{"compound": "cubic In1 Ru4 Zr3", "space_group": "Im-3m", "method": "DFT (r2SCAN)", "K0 [GPa]": 194}
{"compound": "tetragonal Co4 Ga1 Si3 Sr2", "space_group": "P4mm", "method": "DFT (r2SCAN)", "K0 [GPa]": 79}
{"compound": "Ta4FeP", "space_group": "P4/mcc", "method": "DFT (r2SCAN)", "K0 [GPa]": 230}
{"compound": "tetragonal Mn2 Pt9 Sc1", "space_group": "P4/mmm", "method": "DFT (r2SCAN)", "K0 [GPa]": 224}
{"compound": "orthorhombic Ag2 S2 Sn1 Te2 Zn1", "space_group": "Fmm2", "method": "r²SCAN+rVV10", "K0 [GPa]": 54}
{"compound": "monoclinic F7 Y1 Zr1", "space_group": "P2_1", "method": "DFT (r2SCAN)", "K0 [GPa]": 52}
{"compound": "rhombohedral Mg1 Mn1 Te2", "space_group": "R3m", "method": "r²SCAN+rVV10", "K0 [GPa]": 41}
{"compound": "BaGa2Sb2", "space_group": "Pnma", "method": "r²SCAN+rVV10", "K0 [GPa]": 43}
{"compound": "monoclinic Hf1 Ir1", "space_group": "P2_1/m", "method": "DFT (r2SCAN)", "K0 [GPa]": 202}
{"compound": "rhombohedral B3 Ni1 Rh3", "space_group": "R-3", "method": "DFT (r2SCAN)", "K0 [GPa]": 244}
{"compound": "Co2AlB2", "space_group": "Cmmm", "method": "DFT (r2SCAN)", "K0 [GPa]": 229}
{"compound": "cubic As2 Sn1", "space_group": "Pa-3", "method": "r²SCAN+rVV10", "K0 [GPa]": 66}
{"compound": "tetragonal Ir1 Pd40 Sn8 Y7", "space_group": "I4/mmm", "method": "DFT (r2SCAN)", "K0 [GPa]": 139}
{"compound": "orthorhombic Al1 C1 Ta3", "space_group": "Cmcm", "method": "DFT (PBEsol)", "K0 [GPa]": 217}
{"compound": "half-Heusler MnNiSb", "method": "DFT (r2SCAN)", "K0 [GPa]": 111}
{"compound": "rhombohedral Co8 Rh15 S32 Ti1", "space_group": "R3m", "method": "DFT (r2SCAN)", "K0 [GPa]": 106}
{"compound": "orthorhombic Mg1 P2", "space_group": "Pna2_1", "method": "r²SCAN+rVV10", "K0 [GPa]": 60}
{"compound": "rhombohedral Mo2 Ta3", "space_group": "R-3m", "method": "DFT (r2SCAN)", "K0 [GPa]": 231}
{"compound": "monoclinic S3 Sn1", "space_group": "P2_1/m", "method": "r²SCAN+rVV10", "K0 [GPa]": 21}
{"compound": "tetragonal Bi2 O2 Se1", "space_group": "I4/mmm", "method": "r²SCAN+D4", "K0 [GPa]": 90}
{"compound": "monoclinic La2 O10 Te2 W1", "space_group": "C2/c", "method": "r²SCAN+rVV10", "K0 [GPa]": 91}
{"compound": "triclinic Er2 O9 Se3", "space_group": "P-1", "method": "DFT (r2SCAN)", "K0 [GPa]": 50}
{"compound": "cubic Ca6 Mo1 O8", "space_group": "Fm-3m", "method": "r²SCAN+U+rVV10", "K0 [GPa]": 114}
{"compound": "triclinic Br8 Mn7 O18 Sb10", "space_group": "P-1", "method": "r²SCAN+U+rVV10", "K0 [GPa]": 29}
{"compound": "LaGaGe2O7", "space_group": "P21/c", "method": "DFT (r2SCAN)", "K0 [GPa]": 140}
{"compound": "hexagonal As1 Ba1 Rh1", "space_group": "P6_3/mmc", "method": "r²SCAN+rVV10", "K0 [GPa]": 77}
{"compound": "FeCo4Ni7", "space_group": "P4/mmm", "method": "DFT (r2SCAN)", "K0 [GPa]": 218}
{"compound": "tetragonal La1 Mg4 Sr3", "space_group": "P4/mmm", "method": "DFT (r2SCAN)", "K0 [GPa]": 23}
{"compound": "LaRh2Sn", "space_group": "P63/mmc", "method": "DFT (r2SCAN)", "K0 [GPa]": 91}
{"compound": "α-TeO2", "method": "DFT (r2SCAN)", "K0 [GPa]": 40, "lab value": "bulk modulus 44.4 GPa (paratellurite, powder, isothermal, diamond anvil cell XRD)"}
{"compound": "rhombohedral Ge1 In1 Se3", "space_group": "R-3", "method": "DFT (r2SCAN)", "K0 [GPa]": 23}
{"compound": "tetragonal Mo3 V2 W4", "space_group": "I4/mmm", "method": "DFT (r2SCAN)", "K0 [GPa]": 277}